## ZnAl (#109)
r2SCAN results
ΔH_f: 0.1 eV atom⁻¹

## Rb₄Cu₆O₅ (#176)
r2SCAN+U results
ΔH_f: -1.0 eV atom⁻¹

## Sc₂SbI₂ (#164)
r2SCAN results
ΔH_f: -1.3 eV atom⁻¹

## anti-Ruddlesden-Popper Sr₄Sb₂O (#139)
r2SCANh results
ΔH_f: -1.8 eV atom⁻¹

## BiNbO4 (C2/c)
r2SCAN results
ΔH_f: -2.3 eV atom⁻¹

## Ge₂Sb₂TeSe₄ (#164)
HSE06+D3 results
ΔH_f: -0.2 eV atom⁻¹

## Hf₂(CN₂)F₆ (#127)
r2SCAN results
ΔH_f: -3.0 eV atom⁻¹

## Co₄Be₃Al (#229)
r2SCAN results
ΔH_f: -0.2 eV atom⁻¹

## Sc₂Nb₃Cu (#123)
r2SCAN results
ΔH_f: 0.0 eV atom⁻¹

## LiSc2O3 (P63/mmc)
r2SCAN results
ΔH_f: -3.1 eV atom⁻¹

## CaZnSi (#194)
r2SCAN results
ΔH_f: -0.5 eV atom⁻¹

## Rb6Ba2Pd (P-3m1)
r2SCAN+rVV10 results
ΔH_f: -0.1 eV atom⁻¹

## La₂RhSi₃ (#191)
r2SCAN results
ΔH_f: -1.0 eV atom⁻¹

## ThZrGe₂NbN₇ (#35)
HSE06 results
ΔH_f: -0.8 eV atom⁻¹

## MgTi2Ge2O9 (C2/c)
r2SCAN results
ΔH_f: -2.6 eV atom⁻¹

## Mo₃C₂ (#167)
r2SCAN results
ΔH_f: -0.1 eV atom⁻¹
experimental value: Mo3C2 (phase not stated): formation enthalpy -64 kJ/mol

## ThSbI (#59)
optB86b-vdW results
ΔH_f: -0.8 eV atom⁻¹

## MoTc6Ge (P4/mmm)
r2SCAN results
ΔH_f: 0.0 eV atom⁻¹

## ZnBeTe₂ (#156)
r2SCAN results
ΔH_f: -0.5 eV atom⁻¹

## Sc₅Si₂S₃ (#59)
r2SCAN results
ΔH_f: -1.6 eV atom⁻¹

## TiNb₄WSn₂ (#115)
r2SCAN results
ΔH_f: -0.2 eV atom⁻¹

## rock salt LaO (#225)
r2SCAN results
ΔH_f: -3.1 eV atom⁻¹

## BeTe (#216)
PBEsol results
ΔH_f: -0.4 eV atom⁻¹

## HgGaAlGeP₄ (#4)
HSE06 results
ΔH_f: -0.3 eV atom⁻¹

## Ti2TlC (R-3m)
r2SCAN results
ΔH_f: -0.7 eV atom⁻¹

## Ga3P3N8 (P-1)
r2SCAN results
ΔH_f: -0.6 eV atom⁻¹

## BS (#10)
optB86b-vdW results
ΔH_f: -0.4 eV atom⁻¹

## Ti₃Ir₂ZnC (#227)
PBEsol results
ΔH_f: -0.7 eV atom⁻¹

## (CF4)(NOF3) (R3m)
r2SCAN+rVV10 results
ΔH_f: -1.3 eV atom⁻¹

## Tl₂Ni₂(SO₄)₃ (#198)
r2SCAN+U results
ΔH_f: -1.5 eV atom⁻¹

## Cs₂RbBa₂W₂O₈(AsO₄) (#2)
r2SCAN0 results
ΔH_f: -2.4 eV atom⁻¹

## Rb8AuIn11 (P63/m)
r2SCAN results
ΔH_f: -0.3 eV atom⁻¹